SCAN gives a nanosheet of WS$_{2}$ (bilayer, one layer rotated by 180°, S at the hollow site) an electron affinity of 3.97 eV.
HSE06@PBE predicts that a nanosheet of SnS$_{2}$ has an electron affinity of 4.94 eV.